Calculated properties

Task: estimate the rev-vdW-DF2 result for the band of the rock of CH3 bonded to Al (mixed with the motion of the slab's own bonds; antisymmetric Al-O stretch of O bonded to two Al and C; the lower in wavenumber of 2 such; 6 modes per cell) at the reacting site after the step O-SiMe3* + [AlMe2(OiPr)]2 → O-Al2Me3(OiPr)2* + SiMe4 (earlier: SiMe3(NMe2) binds at O-H and loses NMe2 as HNMe2) on (101)-oriented alpha-cristobalite SiO2 with 4.9 Q3 Si-OH surface sites per nm² (1.6 nm² cell) (remark: such values missed their lab check in r2SCAN+rVV10; the product may have lower forms; less sure, as it couples to atoms that were held).
Answer: intensity-weighted mean harmonic frequency 629 cm^-1

Task: estimate the DFT (PBEsol) result for the band of the wag of NH2 bonded to Hf and Si (mixed with the rock of NH2 bonded to Si; twist of NH2 bonded to Hf and Si; the higher in wavenumber of 2 such; one mode per cell) at the reacting site after the step N-HfCl(NH2)2* + NH3 → N-Hf(NH2)3* + HCl (earlier: HfCl4 binds at N-H and loses Cl as HCl, then NH3 replaces the grafted group's Cl with NH2, releasing HCl (twice)) on β-Si3N4(0001) with NH2 and NH coverages of 6.0 and 6.0 nm⁻² (1.5 nm² cell) (remark: such values missed their lab check in r2SCAN+rVV10; the product may have lower forms).
Answer: harm. freq. 930 cm^-1

Task: estimate the r2SCAN+rVV10 result for the band of the symmetric N-C stretch of CH2 bonded to C and N (mixed with the C-C stretch of CH3 bonded to C; rock of CH3 bonded to C; the higher in wavenumber of 2 such; one mode per cell) at the reacting site after the step Si-H* + Hf(NEt2)4 → Si-Hf(NEt2)3* + HNEt2 on H-passivated Si(100)-2×1 surface made up of H–Si–Si–H dimers (1.2 nm² cell) (remark: the product may have lower forms).
Answer: harm. freq. 884 cm^-1 and harmonic frequency ω of the deuterated analog (D for H) 728 cm^-1

Q: What does r2SCAN+rVV10 give for the band of the C-C stretch of CH3 bonded to C (2 modes per cell) at the reacting site before the step ZnEt* → Zn* + Et* (earlier: ZnEt2 dissociates at its bond to Et) on clean Ir(111) (1.0 nm² cell) (remark: such values missed their lab check in r2SCAN+rVV10; noisy force constants)?
A: The intensity-weighted mean harmonic frequency is 1006 cm^-1 and the harmonic frequency ω of the deuterated analog (D for H) is 882 cm^-1.

Q: What does r2SCAN+rVV10 give for a loss peak (mostly the symmetric C-H stretch of CH3 bonded to Al; the lower in wavenumber of 2 such) in the infrared difference spectrum (after less before, reacting groups only, field normal to the surface, 20 cm-1 line width) of the step AlMe2* → AlMe* + Me* (earlier: AlMe3 monomer dissociates at its bond to Me) on bare amorphous InGaZnO4 (1.2 nm² cell) (remark: such values missed their lab check in r2SCAN+rVV10; one small patch, and a learned potential made the glass; the product may have lower forms)?
A: The harm. freq. is 2945 cm^-1.

Task: estimate the r2SCAN+rVV10 result for a loss peak (mostly the O-H stretch of OH bonded to two Hf) in the infrared difference spectrum (after less before, reacting groups only, field normal to the surface, 20 cm-1 line width) of the step O-H* + O-HfCl3* → (O)2HfCl2* + HCl (earlier: HfCl4 binds at O-H and loses Cl as HCl; one surface proton had also moved) on hydroxylated monoclinic HfO2(001) (bridging OH density 7.6 nm⁻²) (1.1 nm² cell) (remark: such values missed their lab check in r2SCAN+rVV10; the product may have lower forms).
Answer: harm. freq. 3823 cm^-1

Task: estimate the r2SCAN+rVV10 result for the band of the in-plane vibration of H bonded to three Ru (the higher in wavenumber of 2 such; one mode per cell) at the reacting site after the step SiHMe3 → SiMe3* + H* on bare Ru(0001) (1.0 nm² cell) (remark: such values missed their lab check in r2SCAN+rVV10; the product may have lower forms).
Answer: harm. freq. 856 cm^-1 and harmonic frequency ω of the deuterated analog (D for H) 605 cm^-1

Q: What does r2SCAN+rVV10 give for the band of the umbrella of CH3 bonded to O (one mode per cell) at the reacting site before the step OMe* → O* + CH3* (earlier: OMe is adsorbed alone) on clean Mo(110) (1.1 nm² cell) (remark: such values missed their lab check in r2SCAN+rVV10)?
A: The harm. freq. is 1442 cm^-1 and the harmonic frequency ω of the deuterated analog (D for H) is 1084 cm^-1.